| formula | space group | system | method | work function Φ [eV] |
|---|---|---|---|---|
| (10$\bar{1}$0)-oriented Ni$_2$AuCuSn$_4$ surface | P$\bar{3}$m1 | 3.5 Å film | GAM | 4.18 |
| (001)-oriented Mg$_5$Pd$_6$Sn surface | P2/m | 19.9 Å film | HSE06 | 4.12 |
| BaPdGa | - | (110)-oriented slab, about 10 Å thick (on the ordered crystal's own axes), with La for the outermost Ba | PBEsol | 2.75 |
| (110)-oriented TiIrCuAl surface | F$\bar{4}$3m | 10.7 Å film | r²SCAN+D3(BJ)-ATM | 4.39 |
| (110)-oriented Heusler TiPd$_2$Al surface | - | 19.7 Å film | optB86b-vdW | 4.43 |
| ScZrSnC | P-6m2 | (11-20) surface, 6.7 Å film | PBEsol | 3.12 |
| CuCoS$_2$ | - | (11$\bar{2}$0)-oriented slab, about 12 Å thick (on the ordered crystal's own axes), with Cd for the outermost Co | PBEsol | 4.91 |
| Pt$_4$Ag | - | (101)-oriented slab, about 10 Å thick ({531} on the underlying cubic axes), with Ni for the outermost Pt | BEEF-vdW | 4.98 |